DFT-r2SCAN run on Ru6Pt (space group R-3m) finished: density of states within about 0.2 eV of the Fermi level = 1.077 states/eV per atom
DFT-PBEsol run on Pd3In (space group P63/mmc), (0001) surface, 20.4 Å film finished: density of states within about 0.2 eV of the Fermi level = 0.852 states/eV per atom
HISS run on CaPtGa(11-20) surface (space group P-6m2), 10.7-Å-thick slab finished: density of states within about 0.2 eV of the Fermi level = 0.455 states/eV per atom
DFT-r2SCAN run on CuTiGe(010) surface (space group Pnma), 7.6-Å-thick slab finished: density of states within about 0.2 eV of the Fermi level = 0.748 states/eV per atom